PdCu5Zn2 (space group Pbam); DFT (r2SCAN); width of hyperbolic range: 0.00 eV; mean interband ε2 from 800 to 2500 nm: 41
ScCuZn (space group Amm2); DFT (r2SCAN); width of hyperbolic range: 0.00 eV; mean interband ε2 from 800 to 2500 nm: 45
Mg3In3Ga2 (space group C2/m); DFT (r2SCAN); width of hyperbolic range: 0.00 eV; mean interband ε2 from 800 to 2500 nm: 93
SrLaCo2Si2 (space group P4mm); DFT (r2SCAN); width of hyperbolic range: 0.00 eV; mean interband ε2 from 800 to 2500 nm: 29